Calculated properties

According to PBE+D3(BJ), a 2D sheet of Cl2InY (space group R3m) (2 monolayers) (remark: doubtful) has an electron work function of 4.57 eV. At the PBEsol level, the (001) surface of Ta2NbGe6 (space group C222) (6.8 Å film) shows an electron work function of 4.39 eV. According to PBEsol, a (110)-oriented AlMnNiSi surface (space group F-43m) (8.0 Å slab) has an electron work function of 4.68 eV. According to optB88-vdW, a (101)-oriented θ-Al2Cu surface (5.6 Å slab) has an electron work function of 4.50 eV. At the PBE level, a (010)-oriented ordered NiGe0.5Si0.5 surface (space group Pmn2_1) (5.3 Å slab) shows an electron work function of 4.67 eV. At the PBEsol level, a (11-20)-oriented 1H-AlCaSi surface (6.3 Å slab) shows an electron work function of 4.06 eV. At the PBEsol level, a (010)-oriented ordered Zr0.5Ti0.5Ge surface (space group Amm2) (7.7 Å slab) shows an electron work function of 3.81 eV. At the PBEsol level, a (0001)-oriented slab of CoNi2 (thickness ≈ 12 Å, indexed as {111} in the underlying cubic cell, Cu substituted for the outermost Ni) shows an electron work function of 5.06 eV. At the PBEsol level, a (010)-oriented ordered Ta0.5Nb0.5Al3 surface (space group C2/m) (7.7 Å slab) shows an electron work function of 4.40 eV. According to PBE, a (001)-oriented PdRuSi2 surface (space group P2_1) (14.2 Å slab) has an electron work function of 4.73 eV. At the rev-vdW-DF2 level, a sheet of FePTe3 (space group R-3) (1 layer) (remark: doubtful) shows an electron work function of 4.93 eV. According to PBE+rVV10L, the (0001) surface of 4H-Ag (space group P63/mmc) (7.1 Å film) has an electron work function of 4.55 eV. In experiments on Ag (phase not stated), the work function is 4.26 eV (relatively uncertain value, photoemission). At the PBEsol level, a (110)-oriented cubic GaMn3 surface (space group Fm-3m) (4.0 Å slab) (remark: not the ground state; doubtful) shows an electron work function of 4.84 eV. At the vdW-DF-C09 level, a (100)-oriented Al4CuRu surface (space group I422) (8.9 Å slab) shows an electron work function of 4.21 eV. At the r2SCAN level, a (110)-oriented calcium hexaboride surface (space group Pm-3m) (5.9 Å slab) (remark: doubtful) shows an electron work function of 5.14 eV. Measurements on CaB6 (Pm-3m) find a work function of 2.86 eV (thermionic emission). At the r2SCAN level, a (010)-oriented ordered Zr0.25Ti1.75N surface (space group Amm2) (7.0 Å slab) shows an electron work function of 3.59 eV. At the LDA level, a (110)-oriented LuNiP surface (space group F-43m) (10.2 Å slab) shows an electron work function of 3.79 eV. At the PBEsol level, a (0001)-oriented slab of FeRu3 (thickness: approx. 8 Å) (remark: doubtful) shows an electron work function of 5.17 eV. According to r²SCAN+rVV10, a (001)-oriented MoPt2 surface (space group Immm) (16.5 Å slab) has an electron work function of 5.58 eV. According to r2SCAN, a (101)-oriented slab of PdZn (thickness of about 9 Å, with substitution of the outermost Zn by Hg) has an electron work function of 4.62 eV. At the PBE level, a (010)-oriented AgAuNi2 surface (space group C2/m) (5.5 Å slab) shows an electron work function of 4.53 eV. At the r2SCAN level, a (001)-oriented gold dioxide surface (space group I4_1/amd) (4.7 Å slab) shows an electron work function of 6.83 eV. At the PBE+D3(BJ) level, a 2D sheet of CSSiZn (space group R3m) (1L) (remark: doubtful) shows an electron work function of 3.95 eV. According to r2SCAN, a (11-20)-oriented copper chromium diselenide surface (space group R3m) (5.5 Å slab) has an electron work function of 5.18 eV.